DFT results

HgZnSe2 [I-42d, no. 122], 4.5 GPa by LDA (remark: without LO-TO splitting) → ω_max(Γ) 275 1/cm
Hf2TiMnAl3 [P6mm], -1% uniaxial strain along [11-20] by MACE-MPA-0 (machine-learned potential) (remark: without LO-TO splitting) → ω_max(Γ) 396 1/cm
Sr2RhZn [Amm2, no. 38] by PBEsol (remark: without LO-TO splitting) → ω_max(Γ) 207 1/cm
GaAl3Sb3As [Pmm2, no. 25], biaxially strained by +0.75% in the (100) plane by HSE06 (remark: without LO-TO splitting) → ω_max(Γ) 346 1/cm
Nb3MoRu2 [Cmmm] by HSE06 (remark: without LO-TO splitting) → ω_max(Γ) 260 1/cm
Zn2SiO4-III [Pnma, no. 62], biaxially strained by +1% in the (010) plane by r2SCAN (remark: without LO-TO splitting) → ω_max(Γ) 1024 1/cm
Sn3SiO8 [P-4m2, no. 115], 2.5 GPa by HSE12s (remark: without LO-TO splitting) → ω_max(Γ) 898 1/cm
Sr2SnF8 [C2/m, no. 12] by PBEsol (remark: without LO-TO splitting) → ω_max(Γ) 595 1/cm
CuAuAgIn [I-4m2, no. 119], keeping the PdAuAgIn lattice by PBEsol (remark: without LO-TO splitting) → ω_max(Γ) 154 1/cm
In6P2AsSb3 [P3m1, no. 156] by r2SCAN (remark: without LO-TO splitting) → ω_max(Γ) 309 1/cm
Nb4Mo [I4/m, no. 87] by PET-OMAD-S (machine-learned potential) (remark: without LO-TO splitting) → ω_max(Γ) 212 1/cm
YInGaAlSb4 [Pm, no. 6] by r2SCAN+D3(BJ) (remark: without LO-TO splitting) → ω_max(Γ) 309 1/cm
K2CaMgAs2 [P-4m2, no. 115] by PBEsol (remark: without LO-TO splitting) → ω_max(Γ) 254 1/cm
Cs2NiF6 [Fm-3m] by r2SCAN (remark: without LO-TO splitting) → ω_max(Γ) 639 1/cm
Rh5Pt [Cmmm, no. 65] by r2SCAN (remark: without LO-TO splitting) → ω_max(Γ) 230 1/cm
TiPt5P [P4/mmm, no. 123] by r2SCAN (remark: without LO-TO splitting) → ω_max(Γ) 344 1/cm
Ba2GaAl [R3m, no. 160] by PET-OMat-S (machine-learned potential) (remark: without LO-TO splitting) → ω_max(Γ) 264 1/cm
CdHgZn2S4 [Amm2] by PET-OMat-S (machine-learned potential) (remark: without LO-TO splitting) → ω_max(Γ) 298 1/cm
MgGaInSe2Te2 [C2, no. 5] by PET-MAD-S 1.6 (machine-learned potential) (remark: without LO-TO splitting) → ω_max(Γ) 268 1/cm
CdHgSeTe [R3m, no. 160], biaxially strained by +3% in the (0001) plane by SevenNet-l3i5+D3(BJ) (machine-learned potential) (remark: without LO-TO splitting) → ω_max(Γ) 160 1/cm
Pb2CdS2Se [P-3m1, no. 164] by PBEsol (remark: without LO-TO splitting) → ω_max(Γ) 238 1/cm
Sr4Sc4In3Ga [I4mm, no. 107], +1% axial strain in the [110] direction by PET-OMat-S (machine-learned potential) (remark: without LO-TO splitting) → ω_max(Γ) 211 1/cm
Rb4HClBr2 [P2/m], -3% uniaxial strain along [001] by CHGNet 0.3.0+D3(BJ) (machine-learned potential) (remark: without LO-TO splitting) → ω_max(Γ) 515 1/cm
SbTe2 [C2/m, no. 12] by PET-OMat-S (machine-learned potential) (remark: without LO-TO splitting) → ω_max(Γ) 167 1/cm